DFT results

I-precovered (5.9 atoms/nm²), Si-terminated C54-TiSi₂(111) with adsorbed Si₂H₆, simulation cell of 1.36 nm² in the surface plane by RPBE//rev-vdW-DF2 (remark: the layer has a lower arrangement that the search missed; a rough estimate, and no saddle) → energy cost of forcing the molecule through the layer, with respect to the gas 0.52 eV
Al(N(CH3)2)3 adsorbed on Al/Sc-terminated Al3Sc(111) precovered with 2.0 acac per nm², 2.03 nm² cell, acac: acetylacetonate by RPBE//rev-vdW-DF2 (remark: a rough estimate, and no saddle; the path's top lies elsewhere) → energy cost of forcing the molecule through the layer, with respect to the gas 3.80 eV
Mo((CH3)3CN)2(N(CH3)2)2 adsorbed on Mo(110) precovered with 2.3 (CH3)3CN per nm², simulation cell of 1.75 nm² in the surface plane by rev-vdW-DF2 (remark: a rough estimate, and no saddle; the path's top lies elsewhere) → energy cost of forcing the molecule through the layer, with respect to the gas 0.58 eV